Simulation summary

| Formula | Space group | System | Functional | D(E) averaged from about 0.4 eV below to about 0.4 eV above E_F [states/eV per atom] | Maximum local spin moment [μ_B] |
|---|---|---|---|---|---|
| FeSb (iron monoantimonide) | P6₃/mmc | collinear AFM, moments changing sign from one (0001) plane to the next | LDA | 1.385 | 0.000 |